Task: estimate the r2SCAN result for a (130)-oriented RbLuMgS₃ surface in Cmcm.
Answer: surface energy 0.43 J/m2

Task: estimate the r2SCAN result for a (101̄0)-oriented Sc₂SnP surface in P6₃/mmc.
Answer: surface energy 0.90 J/m2

Q: What does r2SCAN give for the (112) surface of SrCrO4 in I41/a (no spin)?
A: The surface energy is 0.51 J/m2.

Q: What does r2SCAN give for a (010)-oriented NaFe₂Mo₂O₈(OH)·H₂O surface in Cm?
A: The surface energy is 0.62 J/m2.

Task: estimate the r2SCAN result for a (112)-oriented Fe₅Ga₂Si surface in I4/mmm.
Answer: surface energy 1.69 J/m2

Q: What does r2SCAN give for a (100)-oriented Fe₉Co₇ surface in Pm3̄m?
A: The surface energy is 3.02 J/m2.

Task: estimate the r2SCAN+rVV10 result for a (112̄0)-oriented CdIn₄Sb₄S surface in R3m.
Answer: surface energy 0.50 J/m2

Task: estimate the r2SCAN result for a (011̄8)-oriented ScHf₃Co₈ surface in R3m.
Answer: surface energy 2.54 J/m2

Q: What does r2SCAN+rVV10 give for a (410)-oriented CsPbPS₄ surface in Pnma?
A: The surface energy is 0.30 J/m2.

Q: What does r2SCAN give for the (201) surface of Tm2MgGe2 in P4/mbm?
A: The surface energy is 1.32 J/m2.

Q: What does r2SCAN+rVV10 give for the (10-1) surface of Ge2AsTe4 in C2/m?
A: The surface energy is 0.32 J/m2.

Q: What does r2SCAN give for the (001) surface of chromium uranate (CrUO₄) in Pbcn?
A: The surface energy is 1.39 J/m2.

Task: estimate the r2SCAN result for the (112) surface of BaSrCeZrO6 in P-1.
Answer: surface energy 1.09 J/m2

Q: What does r2SCAN+rVV10 give for the (010) surface of Y3Sb2Te in Immm?
A: The surface energy is 0.70 J/m2.

Task: estimate the r2SCAN result for a (321)-oriented Nb₆AlSb surface in Pm3̄.
Answer: surface energy 2.16 J/m2

Q: What does r2SCAN give for a (202̄1)-oriented V₂SiC surface in P6₃/mmc?
A: The surface energy is 2.21 J/m2.

Task: estimate the r2SCAN result for a (001)-oriented La₂Ni₄CuSb₃ surface in P4̄m2 (spin-restricted).
Answer: surface energy 1.13 J/m2

Task: estimate the r2SCAN result for a (213̄0)-oriented α-zirconium surface.
Answer: surface energy 1.81 J/m2
As measured, Zr (α (hcp), P63/mmc) has a mean surface energy of 1.9 J/m².

Task: estimate the r2SCAN result for a (112̄0)-oriented LiPd₆In₈ surface in R3̄.
Answer: surface energy 0.98 J/m2

Q: What does r2SCAN+rVV10 give for a (101̄4)-oriented SmThN₂ surface in R3̄m?
A: The surface energy is 1.33 J/m2.

Q: What does r2SCAN give for a (100)-oriented SrCaSn surface in Pnma?
A: The surface energy is 0.64 J/m2.

Task: estimate the r2SCAN+rVV10 result for a (113)-oriented HoZnIn₅ surface in P4/mmm.
Answer: surface energy 0.75 J/m2

Q: What does r2SCAN+rVV10 give for a (110)-oriented CuHg₂BSe₄ surface in I4̄?
A: The surface energy is 0.44 J/m2.

Q: What does r2SCAN+U give for a (011̄5)-oriented Mg₂Ni₃O₈ surface in R3̄m (spin-restricted) (remark: may be polar)?
A: The surface energy is 1.52 J/m2.

Q: What does r2SCAN give for the (30-31) surface of ScHf5 in P-62m?
A: The surface energy is 2.02 J/m2.

Task: estimate the r2SCAN+rVV10 result for the (010) surface of Bi3SbTe2 in C2/c.
Answer: surface energy 0.33 J/m2

Task: estimate the r2SCAN result for the (20-21) surface of YNi5 in P6/mmm.
Answer: surface energy 2.11 J/m2

Task: estimate the r2SCAN+rVV10 result for a (112̄0)-oriented wurtzite lithium iodide surface.
Answer: surface energy 0.22 J/m2

Task: estimate the r2SCAN result for a (221)-oriented BaSrMo₂O₆ surface in Fm3̄m.
Answer: surface energy 1.55 J/m2

Q: What does r2SCAN+rVV10 give for a (0001)-oriented Rh₂In₅ surface in P6₃/mmc?
A: The surface energy is 0.94 J/m2.

Task: estimate the r2SCAN+U result for the (310) surface of franklinite (zinc ferrite).
Answer: surface energy 1.44 J/m2

Task: estimate the r2SCAN result for a (110)-oriented Mg₃Ga₃Al surface in Imm2 (remark: perhaps lowered by a distortion).
Answer: surface energy 0.65 J/m2